formula  system  theory  remark  result
hydroxylated monoclinic HfO2(-111), with 2.3 terminal OH and 2.3 bridging OH per nm²  surface Hf atom (bonded to 6 O, and to N of the adsorbate; 1.5 Å below the adsorbate-free surface's top heavy atom; one of 2 alike) beside intact adsorbed Mo(NtBu)2(NMe2)2, coverage 0.57 per nm²  PBEsol ΔSCF on r²SCAN+rVV10 geometries  its lab check passed, but had no case like this; less sure for a transition metal in a compound  Hf 4f7/2 relative binding energy (substrate line set to zero) -0.07 eV
hydroxylated m-ZrO₂(-111) slab with 4.5 bridge-bonded OH per nm² of surface  Hf atom (in C6H16HfN2; bonded to 2 N, and to 4 O of the surface) of the adsorbed product of the step O-H* + O-Hf(NEtMe)3* → (O)2Hf(NEtMe)2* + HNEtMe (earlier: Hf(NEtMe)4 binds at O-H and loses NEtMe as HNEtMe), θ = 0.75 nm⁻²  r²SCAN ΔSCF on r²SCAN+rVV10 geometries  not checked against measurements; the product may have lower forms; less sure for a transition metal in a compound  shift in Hf 4f7/2 binding energy from that of Hf with 4 N nearest neighbours in Hf(NEtMe)4 vapour -0.21 eV; initial-state contribution to the Hf 4f7/2 core-level shift relative to Hf bonded to 4 N in gaseous Hf(NEtMe)4 0.62 eV; ΔBE_FS of Hf 4f7/2 relative to Hf bonded to 4 N in gaseous Hf(NEtMe)4 -0.83 eV
surface-hydroxylated anatase TiO₂(001) (4.7 OH_t/nm²)  Hf atom (bonded to 4 F, and to 3 O of the surface) of intact adsorbed HfF4, θ = 0.78 nm⁻²  PBEsol ΔSCF on r²SCAN+rVV10 geometries  not checked against measurements; the real surface's full reconstruction is left out; less sure for a transition metal in a compound  Hf 4f7/2 XPS peak shift in binding energy, referenced to Hf with 4 bonded F neighbours in HfF₄ vapour -2.52 eV